compound	space group	method	bulk modulus B [GPa]
vacancy-ordered double perovskite K2TiCl6	-	r2SCAN+rVV10	21
Sc4Zr3O12	P-1, no. 2	r2SCAN+rVV10	197
MgTa2N4	Cmcm	r2SCAN+rVV10	224
Ti5Te	C2/m, no. 12	GGA-PBEsol	119